DFT results

Task: estimate the DFT-PBEsol result for ordered TiSi0.75Ge0.25 in No. 10.
Answer: cell parameter a 4.288 Å, unit-cell edge length b 3.617 Å, lattice constant c 7.541 Å, ρ 4.957 g/cm³, average distance from each atom to its closest neighbor 2.600 Å and ∠(a, c) of the conventional cell 93.86 °

Task: estimate the MACE-MPA-0 (machine-learned potential) result for CuCo2P2I2 in No. 216 (remark: without LO-TO splitting).
Answer: highest Γ-point phonon frequency 360 cm^-1

Task: estimate the PET-MAD-S 1.6+D3(BJ) (machine-learned potential) result for CaMgF2I2 in No. 166.
Answer: E_f -2.15 eV/atom

Task: estimate the MACE-MPA-0 (machine-learned potential) result for In2GaAl2Sb5 in Imm2.
Answer: volume per atom 32.2 A^3/atom

Q: What does BLYP give for a sheet of GeS?
A: The valence band maximum below the vacuum level is 4.92 eV.

Q: What does DFT-HSE06 give for an isolated sheet of SnSiS2Se2 (remark: doubtful)?
A: The electron affinity (EA) is 5.71 eV.

Task: estimate the r2SCAN+D4 result for anhydrous lithium hydroxide (LiOH) in No. 129 (+1% (001) biaxial strain).
Answer: theoretical direct band gap 4.869 eV

Q: What does DFT-r2SCAN give for InAlAsSb in No. 160 (remark: doubtful: the gap is so narrow that the bands may be crossed or inverted)?
A: The theoretical direct band gap is 0.021 eV.

Task: estimate the DFT-PBEsol result for ordered Hf0.25Ti0.75O2 in No. 8 (-1.2% (001) biaxial strain).
Answer: hole conductivity effective mass (directional harmonic mean) 2.961 m0, strain energy 4.239 meV atom⁻¹ and average in-plane normal stress (+ tensile, − compressive) -4.302 GPa

Q: What does HSE06@PBE give for an isolated sheet of Ga6Se5S (remark: doubtful)?
A: The electron affinity (EA) is 3.49 eV.

Task: estimate the MACE-MPA-0 (machine-learned potential) result for In4PbSi in No. 160.
Answer: lowest optical-branch frequency at the BZ center (negative for an imaginary mode) 37.19 cm^-1

Task: estimate the DFT-HSE06 result for an isolated sheet of ordered WS1.5Se0.5.
Answer: theoretical bandgap 2.23 eV

Task: estimate the DFT-r2SCAN result for Zn6Te5S in P31m.
Answer: hole conductivity effective mass (directional harmonic mean) 0.293 m0

Experiment gives unstrained LiCl (NaCl structure, Fm-3m) a band gap of 9.4 eV.
Q: What does BLYP give for rock-salt LiCl in Fm-3m (+1% uniaxial strain along [111])?
A: The theoretical direct band gap is 6.106 eV.

Task: estimate the SevenNet-l3i5 (machine-learned potential) result for TiTaGe2Si2 in No. 5.
Answer: E_f -0.43 eV/atom

Task: estimate the vdW-DF-C09 result for GaBAs2 in No. 160.
Answer: theoretical direct band gap 0.437 eV